Simulation summary

With transition-state theory with Eckart tunneling on CCSD(T)//ωB97X-D3(BJ), we obtain for the exchange reaction AlH(CH3)2(g) + BBr3(g) → AlH(CH3)Br(g) + BBr2CH3(g) (remark: not checked against measurements; overstated, as the saddle lies below the reactants; its basis overbinds saddles with such heavy atoms, so the barrier is probably too low) a base-10 logarithm of the limiting high-pressure rate constant k_∞ in cm³ molecule⁻¹ s⁻¹ at 100 °C of -16.4, a base-10 logarithm of the limiting high-pressure rate constant k_∞ in cm³ molecule⁻¹ s⁻¹ at 200 °C of -16.1, a base-10 logarithm of the limiting high-pressure rate constant k_∞ in cm³ molecule⁻¹ s⁻¹ at 300 °C of -15.8 and a base-10 logarithm of the limiting high-pressure rate constant k_∞ in cm³ molecule⁻¹ s⁻¹ at 400 °C of -15.6. Calculations on the exchange reaction TaBr5(g) + SiH(CH3)3(g) → TaHBr4(g) + SiBr(CH3)3(g) with transition-state theory with Eckart tunneling on r²SCAN-D4//ωB97X-D3(BJ) (remark: not checked against measurements) yield a base-10 logarithm of the limiting high-pressure rate constant k_∞ in cm³ molecule⁻¹ s⁻¹ at 100 °C of -22.2, a base-10 logarithm of the limiting high-pressure rate constant k_∞ in cm³ molecule⁻¹ s⁻¹ at 200 °C of -20.7, a base-10 logarithm of the limiting high-pressure rate constant k_∞ in cm³ molecule⁻¹ s⁻¹ at 300 °C of -19.7 and a base-10 logarithm of the limiting high-pressure rate constant k_∞ in cm³ molecule⁻¹ s⁻¹ at 400 °C of -19.0. Calculations on the gas-phase oxidative-addition pathway from Ru(PF3)4 + CH4 to RuH(CH3)(PF3)4 with transition-state theory with Eckart tunneling on PBE0-D3(BJ)//ωB97X-D3(BJ) (remark: the same calculation in ωB97M-V missed its lab check on rates; may be far slower at low pressure) yield a base-10 logarithm of the limiting high-pressure rate constant k_∞ in cm³ molecule⁻¹ s⁻¹ at 100 °C of -15.9, a base-10 logarithm of the limiting high-pressure rate constant k_∞ in cm³ molecule⁻¹ s⁻¹ at 200 °C of -15.4, a base-10 logarithm of the limiting high-pressure rate constant k_∞ in cm³ molecule⁻¹ s⁻¹ at 300 °C of -15.0 and a base-10 logarithm of the limiting high-pressure rate constant k_∞ in cm³ molecule⁻¹ s⁻¹ at 400 °C of -14.7. Calculations on the reaction of TaH(CH3O)4 with H2 to form TaH2(CH3O)3 and CH3OH in the gas phase with transition-state theory with Eckart tunneling on ωB97M-V//ωB97X-D3(BJ) (remark: this method missed its lab check on rates) yield a base-10 logarithm of the limiting high-pressure rate constant k_∞ in cm³ molecule⁻¹ s⁻¹ at 100 °C of -29.7, a base-10 logarithm of the limiting high-pressure rate constant k_∞ in cm³ molecule⁻¹ s⁻¹ at 200 °C of -26.0, a base-10 logarithm of the limiting high-pressure rate constant k_∞ in cm³ molecule⁻¹ s⁻¹ at 300 °C of -23.6 and a base-10 logarithm of the limiting high-pressure rate constant k_∞ in cm³ molecule⁻¹ s⁻¹ at 400 °C of -21.8. Calculations on the gas-phase ligand exchange SiHCl3 + Si(CH3)3(N(CH3)2) → SiHCl2N(CH3)2 + SiCl(CH3)3 with transition-state theory with Eckart tunneling on PW6B95-D3(BJ)//ωB97X-D3(BJ) (remark: not checked against measurements; part of the path wasn't followed, so the barrier may be higher) yield a base-10 logarithm of the limiting high-pressure rate constant k_∞ in cm³ molecule⁻¹ s⁻¹ at 100 °C of -29.0, a base-10 logarithm of the limiting high-pressure rate constant k_∞ in cm³ molecule⁻¹ s⁻¹ at 200 °C of -26.5, a base-10 logarithm of the limiting high-pressure rate constant k_∞ in cm³ molecule⁻¹ s⁻¹ at 300 °C of -24.8 and a base-10 logarithm of the limiting high-pressure rate constant k_∞ in cm³ molecule⁻¹ s⁻¹ at 400 °C of -23.6. Calculations on the exchange reaction TaH(CH3O)4(g) + SiH4(g) → TaH2(CH3O)3(g) + SiH3OCH3(g) with transition-state theory with Eckart tunneling on PBE0-D3(BJ)//ωB97X-D3(BJ) (remark: not checked against measurements) yield a base-10 logarithm of the limiting high-pressure rate constant k_∞ in cm³ molecule⁻¹ s⁻¹ at 100 °C of -19.1, a base-10 logarithm of the limiting high-pressure rate constant k_∞ in cm³ molecule⁻¹ s⁻¹ at 200 °C of -18.0, a base-10 logarithm of the limiting high-pressure rate constant k_∞ in cm³ molecule⁻¹ s⁻¹ at 300 °C of -17.3 and a base-10 logarithm of the limiting high-pressure rate constant k_∞ in cm³ molecule⁻¹ s⁻¹ at 400 °C of -16.7. Calculations on the reaction of RuCl4 with HCOOH to form Ru(HCOO)Cl3 and HCl in the gas phase with transition-state theory with Eckart tunneling on ωB97M-V//ωB97X-D3(BJ) (remark: this method missed its lab check on rates; a ground state's spin is unsure; needs a change of spin, so may be far slower; another path, which needs no crossing of spins, may set the rate) yield a log10 of the HPL rate coefficient (cm³ molecule⁻¹ s⁻¹) on the triplet PES at 100 °C of -17.6, a log10 of the HPL rate coefficient (cm³ molecule⁻¹ s⁻¹) on the triplet PES at 200 °C of -16.7, a log10 of the HPL rate coefficient (cm³ molecule⁻¹ s⁻¹) on the triplet PES at 300 °C of -16.1 and a log10 of the HPL rate coefficient (cm³ molecule⁻¹ s⁻¹) on the triplet PES at 400 °C of -15.6. Calculations on the gas-phase ligand exchange Rh(acac)(cod) + SiH(CH3)3 → RhH(cod) + Si(CH3)3(OC(CH3)(CHC(CH3)(O))) (acac: acetylacetonate, cod: 1,5-cyclooctadiene) with transition-state theory with Eckart tunneling on PBE0-D3(BJ)//ωB97X-D3(BJ) (remark: not checked against measurements) yield a base-10 logarithm of the limiting high-pressure rate constant k_∞ in cm³ molecule⁻¹ s⁻¹ at 100 °C of -28.5, a base-10 logarithm of the limiting high-pressure rate constant k_∞ in cm³ molecule⁻¹ s⁻¹ at 200 °C of -25.8, a base-10 logarithm of the limiting high-pressure rate constant k_∞ in cm³ molecule⁻¹ s⁻¹ at 300 °C of -24.1 and a base-10 logarithm of the limiting high-pressure rate constant k_∞ in cm³ molecule⁻¹ s⁻¹ at 400 °C of -22.8. With transition-state theory with Eckart tunneling on ωB97M-V//ωB97X-D3(BJ), we obtain for the gas-phase abstraction from the niobium complex Nb(N(CH3)2)5 by H, yielding Nb(CH3NCH2)(N(CH3)2)4 and H2 (remark: not checked against measurements) a base-10 logarithm of the limiting high-pressure rate constant k_∞ in cm³ molecule⁻¹ s⁻¹ at 100 °C of -12.1, a base-10 logarithm of the limiting high-pressure rate constant k_∞ in cm³ molecule⁻¹ s⁻¹ at 200 °C of -11.8, a base-10 logarithm of the limiting high-pressure rate constant k_∞ in cm³ molecule⁻¹ s⁻¹ at 300 °C of -11.5 and a base-10 logarithm of the limiting high-pressure rate constant k_∞ in cm³ molecule⁻¹ s⁻¹ at 400 °C of -11.3. With transition-state theory with Eckart tunneling on PBE0-D3(BJ)//ωB97X-D3(BJ), we obtain for the gas-phase reaction Ru(cyclo[CHCHCHCHN])(EtCp) + SiH(OSiH3)3 → RuH(cyclo[CHCHCHCHN]) + Si(OSiH3)3(cyclo[C(CH2CH3)CHCHCHCH]) (second reactant: a molecular model of a hydride; surface modeled: silica) (remark: not checked against measurements; in ωB97M-V at 300 °C it's limited by the products' separation, so only an upper bound) a base-10 logarithm of the limiting high-pressure rate constant k_∞ in cm³ molecule⁻¹ s⁻¹ at 100 °C of -55.5, a base-10 logarithm of the limiting high-pressure rate constant k_∞ in cm³ molecule⁻¹ s⁻¹ at 200 °C of -45.6, a base-10 logarithm of the limiting high-pressure rate constant k_∞ in cm³ molecule⁻¹ s⁻¹ at 300 °C of -39.1 and a base-10 logarithm of the limiting high-pressure rate constant k_∞ in cm³ molecule⁻¹ s⁻¹ at 400 °C of -34.6. With transition-state theory with Eckart tunneling on PW6B95-D3(BJ)//ωB97X-D3(BJ), we obtain for the gas-phase silylation Cu(iPr-amd) + Si2Cl6 → Cu(SiCl3) + SiCl3N(C(CH3)(NCH(CH3)2))(CH(CH3)2) (iPr-amd: N,N'-diisopropylacetamidinate) (remark: not checked against measurements; in ωB97M-V at 300 °C it's limited by collisions, so only an upper bound; overstated, as the saddle lies below the reactants; the pair may be trapped as a complex) a base-10 logarithm of the limiting high-pressure rate constant k_∞ in cm³ molecule⁻¹ s⁻¹ at 100 °C of -9.7, a base-10 logarithm of the limiting high-pressure rate constant k_∞ in cm³ molecule⁻¹ s⁻¹ at 200 °C of -9.6, a base-10 logarithm of the limiting high-pressure rate constant k_∞ in cm³ molecule⁻¹ s⁻¹ at 300 °C of -9.6 and a base-10 logarithm of the limiting high-pressure rate constant k_∞ in cm³ molecule⁻¹ s⁻¹ at 400 °C of -9.6. Calculations on the insertion reaction VCl4 + SiF2 → V(SiClF2)Cl3 in the gas phase with transition-state theory with Eckart tunneling on PBE0-D3(BJ)//ωB97X-D3(BJ) (remark: the same calculation in ωB97M-V missed its lab check on rates; overstated, as the saddle lies below the reactants; may be far slower at low pressure) yield a base-10 logarithm of the limiting high-pressure rate constant k_∞ in cm³ molecule⁻¹ s⁻¹ at 100 °C of -12.7, a base-10 logarithm of the limiting high-pressure rate constant k_∞ in cm³ molecule⁻¹ s⁻¹ at 200 °C of -12.9, a base-10 logarithm of the limiting high-pressure rate constant k_∞ in cm³ molecule⁻¹ s⁻¹ at 300 °C of -13.0 and a base-10 logarithm of the limiting high-pressure rate constant k_∞ in cm³ molecule⁻¹ s⁻¹ at 400 °C of -13.1.